1. monoclinic HfPtS$_4$ (P2/m, monoclinic), 2D form, 2 monolayers: PBE+D3(BJ) conduction band minimum below the vacuum level 5.10 eV
2. monoclinic CdHg$_2$ZnS$_4$(010) surface (Cm, monoclinic), d$_{slab}$ = 4.1 Å: DFT-PBE conduction band minimum below the vacuum level 4.13 eV
3. SiP, sheet: DFT (LDA) conduction band minimum below the vacuum level 4.19 eV
4. wurtzite InSb (P63mc), (11-20) surface, 7.0 Å film: DFT-PBE conduction band minimum below the vacuum level 4.16 eV; vs measured: InSb (zincblende, F-43m): electron affinity = 4.6 eV (300 K)
5. tetragonal SrCa$_2$F$_6$(100) surface (I4/mmm, tetragonal), d$_{slab}$ = 3.9 Å: PBE+D3(BJ) conduction band minimum below the vacuum level 1.14 eV
6. C (Fd-3m), (111) surface, 12.4 Å film, hydrogen-capped: DFT-r2SCAN conduction band minimum below the vacuum level 0.43 eV
7. rhombohedral InSbSTe$_2$ (R3m, rhombohedral), 2D form, 2 monolayers: PBE+D3 (remark: doubtful) conduction band minimum below the vacuum level 4.82 eV
8. monoclinic LaCu$_2$InO$_4$(010) surface (C2/m, monoclinic), d$_{slab}$ = 9.1 Å: DFT-PBE conduction band minimum below the vacuum level 2.78 eV
9. monoclinic Ge$_2$Sb$_4$Se$_3$Te$_5$ (Cm, monoclinic), 2D form, thickness 1 layer: HSE06@PBE (remark: doubtful) conduction band minimum below the vacuum level 4.96 eV
10. α-quartz GeO2 (P3221), (0001) surface, 7.6 Å film: DFT-HSE06 conduction band minimum below the vacuum level 5.12 eV
11. tetragonal SrHfO$_3$(100) surface (I4/mcm, tetragonal), d$_{slab}$ = 11.6 Å: DFT-PBE conduction band minimum below the vacuum level 2.19 eV
12. WMoS4 (Pmmn), sheet, 1 layer: PBE+D3(BJ) conduction band minimum below the vacuum level 3.98 eV
13. orthorhombic ordered GaAs$_{0.8}$Sb$_{0.2}$(100) surface (Imm2, orthorhombic), d$_{slab}$ = 8.2 Å: PBE0@PBE conduction band minimum below the vacuum level 3.39 eV
14. trigonal ordered CdS$_{0.5}$Se$_{0.5}$(11$\bar{2}$0) surface (P3m1, trigonal), d$_{slab}$ = 4.3 Å: PBE+D3(BJ) conduction band minimum below the vacuum level 3.67 eV
15. wurtzite MgTe(10$\bar{1}$0) surface (P6$_3$mc, hexagonal), d$_{slab}$ = 8.0 Å: DFT-PBE conduction band minimum below the vacuum level 3.35 eV
16. rhombohedral ordered Cd$_{0.5}$Hg$_{0.5}$Te(11$\bar{2}$0) surface (R3m, rhombohedral), d$_{slab}$ = 9.2 Å: WC conduction band minimum below the vacuum level 4.03 eV
17. hexagonal TiS(11$\bar{2}$0) surface (P$\bar{6}$m2, hexagonal), d$_{slab}$ = 6.5 Å: optB88-vdW conduction band minimum below the vacuum level 4.10 eV
18. alpha-SnO (P4/nmm), sheet, 5 layers: PBEsol+D3 conduction band minimum below the vacuum level 4.12 eV; vs measured: SnO (P4/nmm): electron affinity = 3.8 eV (printed film about 4 nm thick, UPS)
19. cubic Ag$_2$O(111) surface, d$_{slab}$ = 5.6 Å: DFT-PBE conduction band minimum below the vacuum level 4.72 eV
20. SiGe (Imm2), (100) surface, 7.9 Å film, hydrogen-capped: DFT-PBE conduction band minimum below the vacuum level 3.32 eV
21. ScAlO$_3$ perovskite(001) surface, d$_{slab}$ = 9.9 Å: DFT-HSE06 conduction band minimum below the vacuum level 2.29 eV
22. trigonal ordered Sc$_{0.5}$Ga$_{0.5}$N(11$\bar{2}$0) surface (P3m1, trigonal), d$_{slab}$ = 5.0 Å: DFT-PBEsol conduction band minimum below the vacuum level 2.90 eV
23. zinc-blende GaAs(110) surface (F$\bar{4}$3m, cubic), d$_{slab}$ = 12.2 Å: DFT-PBE conduction band minimum below the vacuum level 4.06 eV; vs measured: electron affinity = 4.07 eV (single crystal, (110) face, photoelectric threshold minus gap)
24. monoclinic AlGa$_5$P$_6$(010) surface (Cm, monoclinic), d$_{slab}$ = 17.5 Å: revPBE+D3(BJ) conduction band minimum below the vacuum level 4.14 eV